Simulation summary

We ran DFT-PBEsol on NaAgHgSiSeTe3 (P1) (remark: doubtful: the cell and its end members may not have kept one structure) and found that its ΔE_mix vs. Cm Ag2HgSiSeTe3 and Cm Na2HgSiSeTe3 is 16.10 meV/atom.